Simulation summary

crystal  symmetry  system  theory  remark  result
C at the coincidence interface of Ir(111) with N-terminated TiN(111)  -  one solute atom per 1.02 nm², matched at 16:13 surface cells, rotated by 13.9°, TiN strained by 0.8% and 0.8%  DFT (PBEsol)  not checked against measurements; an idealized interface, with no sites tried inside the TiN  ΔE_seg for the lowest-energy segregation site, bulk Ir interstitial reference (negative = attractive) -1.40 eV
amorphous In-Ga-Zn oxide (In:Ga:Zn = 2:1:2)  -  O atom (neighbours In at 2.06 Å (which has 4 O), In at 2.09 Å (5 O), In at 2.25 Å (6 O), In at 2.54 Å (7 O); 2.5 Å from the defect) at an O vacancy holding one H (charge +1; as H on metal; the missing O was bonded to 3 In; nearest metals In at 2.1 Å, In at 2.1 Å, In at 2.6 Å, In at 3.3 Å and Zn at 3.5 Å)  LAK ΔSCF on r2SCAN geometries  not checked against measurements; a learned potential made the glass; without the cell's charged background, about 0.2 eV higher per unit of positive charge  O 1s core-level binding energy shift relative to the O average in the defect-free film 0.40 eV
amorphous Si3N4 with 4.3×10¹⁴ cm⁻² NH2 and 4.3×10¹⁴ cm⁻² NH  -  reaction N-H* + HfCl4 → N-HfCl3* + HCl at a full inhibitor layer of trichloro(propyl)silane (bound by Si(nPr)Cl3 + H* → SiC3H7Cl2* + HCl; 2.6 per nm²), less one molecule per cell,, 1.16 nm² of surface per supercell  HSE06-D3(BJ)//r2SCAN+rVV10  not checked against measurements; its edge-sharing tetrahedra may be unusually reactive; one patch of a glass that a learned potential made; the slab has a lower form  ΔE_r for non-interacting reactants going to non-interacting products 0.58 eV
amorphous In-Ga-Zn oxide (In:Ga:Zn = 1:3:6)  -  O atom (of a hydroxyl; neighbours Ga at 1.89 Å (which has 4 O), Zn at 2.06 Å (4 O); H at 0.965 Å; 0.97 Å from the defect) at interstitial H (charge +1; as a hydroxyl; nearest metals Ga at 2.4 Å, Zn at 2.6 Å, Zn at 2.7 Å, Zn at 2.8 Å and Ga at 3.2 Å)  LAK on r2SCAN geometries  such values missed their lab check; a learned potential made the glass  NQCC C_Q for ¹⁷O -7.40 MHz; EFG asymmetry parameter η 0.70
interstitial H in non-crystalline Ga-Zn oxide of metal ratio Ga:Zn = 1:1  -  simulation cell of 162 atoms, sample ID 4  DD-PBE0  a learned potential made the glass; the activation energy is too high, to judge by measurements  effective long-range hopping barrier with the deepest site as energy zero, charge +1 1.36 eV
splitting of adsorbed N(CH3)2 into adsorbed CH3NCH2 and one hydrogen adatom on the silicon-terminated (210) face of TiSi (axis lengths b < c < a)  -  -  r2SCAN+rVV10//rev-vdW-DF2  not checked against measurements  ΔE_rxn (species adsorbed separately) 0.16 eV
gaseous TaClBr  -  name: bromochlorotantalum  ωB97M-V//ωB97X-D3(BJ)  the doublet is spin-contaminated, so the true gap may differ much; a ground state's spin is unsure  electronic energy of the doublet relative to the quartet -0.02 eV
clean NiAl(110)  -  C atom (bonded to 3 H and N; C-N 1.45 Å; one of 2 alike) of intact adsorbed Ti(NMe2)4, θ = 1.08 nm⁻²  r2SCAN ΔSCF on r2SCAN+rVV10 geometries  not checked against measurements  initial-state part of the C 1s shift (relative to C bonded to 3 H and N in gaseous Ti(NMe2)4, after adding the adsorbate-free surface's work function) 1.83 eV
orthorhombic Al6Fe  #63  structure optimized with r2SCAN, axes chosen so that c > a > b  HSE06 + Boltzmann transport with a constant relaxation time  the same calculation in r2SCAN missed its lab check on Hall coefficients for a constant mean free path; a component's sign depends on the scattering that is assumed; so anisotropic that a polycrystal's value can lie far from the mean  ordinary R_H (B ∥ a, B → 0, 295 K) -0.556 ×10⁻¹⁰ m³/C; ordinary R_H (B ∥ b, B → 0, 295 K) 4.36 ×10⁻¹⁰ m³/C; 295 K low-field ordinary Hall coefficient (B along c, electrons negative, holes positive) 20.2 ×10⁻¹⁰ m³/C; ordinary R_H at 295 K (low-field limit, directional average, negative if electron-like) 8.01 ×10⁻¹⁰ m³/C
elementary step SiH3SiHSiH3* → SiH3SiH* + SiH3* on Si-terminated PtSi(011) (b < a < c setting)  -  -  r2SCAN+rVV10//rev-vdW-DF2  not checked against measurements  ΔE_rxn (species adsorbed separately) -0.47 eV
the gas-phase oxidative addition Ru(CH2CHCHCH2)(CO)2 + NH3 → RuH(CH2CHCHCH2)(NH2)(CO)2  -  -  transition-state theory with Eckart tunneling on ωB97M-V//ωB97X-D3(BJ)  this method missed its lab check on rates; part of the path wasn't followed, so the barrier may be higher; may be far slower at low pressure  log10(k_∞/cm³ molecule⁻¹ s⁻¹) at 100 °C -26.6; log10(k_∞/cm³ molecule⁻¹ s⁻¹) at 200 °C -23.9; log10(k_∞/cm³ molecule⁻¹ s⁻¹) at 300 °C -22.1; log10(k_∞/cm³ molecule⁻¹ s⁻¹) at 400 °C -20.8
solid Hf(C16H36N4P2)(Me)2 (C16H36N4P2 has SMILES CC(C)(C)[N-]P1N(C(C)(C)C)P([N-]C(C)(C)C)N1C(C)(C)C)  -  molecular crystal, space group P212121, 4 formula units per primitive cell, an ordered model of a disordered crystal  rev-vdW-DF2  -  average hafnium–nitrogen bond length 2.186 Å; average hafnium–carbon bond length 2.231 Å; shortest intermolecular d(C···H) 2.76 Å; minimum intermolecular H–H distance 2.20 Å; shortest intermolecular d(P···H) 3.04 Å
Si4O5N2 on Si(001)  -  Si atom (bonded to 2 O at 1.63 to 1.65 Å and 2 Si at 2.39 to 2.50 Å; 2.7 Å from the defect's centre; 0.5 Å into the Si from the interface) at interstitial H (charge -1; 0.7 Å into the Si from the interface) in a stack  HSE06 hybrid DFT  one small model of the interface  net charge on Si from ground-state IAO population analysis 1.05 e
C atom occupying a grain-boundary interstice in hcp Ru, asymmetric 22° boundary, (10 -9 -1 7)/(5 -11 6 7)  -  site at rank 96 of 101 in descending stability according to a machine-learned interatomic potential, solute atoms per area 0.84 nm⁻²  RPBE  not checked against measurements  segregation energy E_seg, referenced to the lowest-energy site in bulk Ru (negative means segregation is favorable) 0.48 eV
isolated neutral Rb–W atom pair  -  lowest-lying state found, classical elastic scattering, repulsive part of the interaction, vs. relative kinetic energy  scalar-relativistic LDA  not checked against measurements  transport cross section at 100 eV 5.04 Å²; transport cross section at 300 eV 3.23 Å²; transport cross section at 1000 eV 1.82 Å²; transport cross section at 3000 eV 1.01 Å²
ScAl7N8  Cm  Re on Sc's site, an ordered alloy  r2SCAN meta-GGA  -  Bader charge of the Re atom in charge state +4 2.40 e; Bader charge of the Re atom in charge state +3 2.19 e; Bader charge of the Re atom in charge state +2 1.96 e; Bader charge of the Re atom in charge state +1 1.63 e; Bader charge of the Re atom in charge state 0 1.24 e; Bader charge of the Re atom in charge state -2 0.20 e